DFT results

1. O vacancy in low-density a-InGaZnO4 (density 5.24 g/cm³), 168-atom model no. 8: DD-PBE0 (remark: a learned potential made the glass; not checked against measurements; corrected for the glass's own relaxation) EC − ε(+2/0) with each charge state at its lowest-energy site 0.45 eV
2. a bilayer of α-In2Se3 (fourfold side up) on α-In2Se3 (fourfold side down) sliding from AbBcA BaCcB to AbBcA CbAaC stacking, at -1% biaxial strain, sites lettered from the bottom, anions in capitals: LDA (remark: not checked against measurements) monolayer C11^2D 76.3 N/m, monolayer C12^2D 32.4 N/m
3. gaseous Mo(NtBu)(NH2)2, name: diamido(tert-butylimido)molybdenum: PBE0-D3(BJ)//ωB97X-D3(BJ) (remark: not checked against measurements) vertical detachment energy (VDE) of the anion 0.61 eV
4. NiAl in Pm-3m, (5 4 -1) surface, unreconstructed, vicinal to (110): PBEsol (remark: not checked against measurements) surface formation energy 1.99 J m⁻²
5. the gas-phase oxidative addition Ru(acac)2(CO) + SiH4 → RuH(SiH3)(acac)2(CO), acac: acetylacetonate: ωB97X-D3(BJ) (remark: a species has a lower, rearranged form) ΔS_rxn at 298 K and 1 bar -146.0 J/(mol K), ΣZPE(products) − ΣZPE(reactants) 10.0 kJ mol⁻¹
6. zinc(II) sulfide in F-43m, #216, Lomer dislocation, Burgers vector b = 1/2⟨110⟩, ξ = ⟨110⟩, glide on (001), lowest-energy core configuration among those tried, dipole supercell, d_core–core = 19 Å: r2SCAN (remark: not checked against measurements; the crystal between the cell's cores is strongly sheared) θ_min at the S core 93 degrees, maximum bond angle at the S core 128 degrees, (ΔV/V_bulk)_min of the atomic Voronoi cells at the S core -8.9 %, maximum change in atomic Voronoi volume relative to bulk at the S core 18.9 %
7. HCl-covered GaN(10-10) (3.0 HCl/nm², initially bare), removal of one surface atom as GaCl3(g), surface unit cell of 0.99 nm²: r2SCAN+rVV10 (remark: not checked against measurements; an upper bound) ΔE_removal at the most favorable site found, with any ligands drawn from the surface 6.86 eV
8. TaCl5 adsorbed on amorphous SiO2 with 4.1 Si-CH3 per nm², coverage 0.69 per nm², intact: HSE06-D3//r2SCAN+rVV10 (remark: not checked against measurements; one small patch, and a learned potential made the glass) binding energy to the surface (negative if bound) -0.67 eV